Simulation summary

r2SCAN+rVV10 gives the reaction Hf-O + NH3 → Hf-NH2 + H-O of one molecule with one Hf-O bond in HfSiO4 (amorphous) (at one 2.16 Å bond picked as typical, with the attacked Hf bonded to 7 O, and the leaving O to 3 Hf at angles of 90° and 147° to the bond, at the transition state) (remark: a learned potential made the glass; other bonds change too; the attacked bond doesn't fully break) a Bader effective charge of the Hf being attacked of 2.62 e, a Bader charge of the leaving oxygen of -1.35 e, a net atomic charge of the molecule's N from Bader analysis of -1.40 e and a partial charge (Bader) on the transferred H of 0.64 e.

r2SCAN+rVV10 predicts that the reaction Hf-O + NH3 → Hf-NH2 + H-O of one molecule with one Hf-O bond in HfO2 (amorphous) (at one 2.2 Å bond picked as typical, with the attacked Hf bonded to 6 O, and the leaving O to 4 Hf at angles of 99°, 102° and 105° to the bond, with the molecule beside it, before it reacts) (remark: a learned potential made the glass; other bonds change too) has a Bader effective charge of the Hf being attacked of 2.64 e, a Bader charge of the leaving oxygen of -1.34 e, a net atomic charge of the molecule's N from Bader analysis of -1.31 e and a partial charge (Bader) on the transferred H of 0.48 e.